Calculated properties

We ran r2SCAN+rVV10 on a surface Ta atom (bonded to 10 Ta, and to 2 C of the adsorbate; 0.1 Å above the adsorbate-free surface's top heavy atom) beside reacted hexafluorobutadiene (split into 4 × F (on Ta) and C4F2 (on Ta)) on clean Ta(110) (adsorption density 0.81 nm⁻²) (remark: other products may be lower) and found that its minimum bond distance r_min(Ta–Ta) is 2.81 angstrom, its longest Ta–Ta bond length is 3.34 angstrom, its minimum Ta–C bond distance to the adsorbed species is 2.31 angstrom and its longest Ta–C(ads) bond length is 2.35 angstrom.